Calculated properties

HSE06 ΔSCF on r2SCAN+rVV10 geometries run on (0001) surface of β-Si₃N₄ with NH₂ and NH coverages of 6.0 and 6.0 nm⁻², surface N atom (bonded to H and Si, and to Sn of the adsorbate; accepting an H bond from N, donating an H bond to N; level with the adsorbate-free surface's top heavy atom) beside the adsorbed product of the step N-H* + Sn(NMe2)4 → N-Sn(NMe2)3* + HNMe2, coverage 0.67 per nm² (remark: its lab check passed, but had no case like this; the product may have lower forms) finished: core-level N 1s binding energy (from the vacuum level of the adsorbate-free surface, calibrated to one measured line) = 401.22 eV, core-level N 1s binding-energy shift (relative to the substrate's own line) = 0.78 eV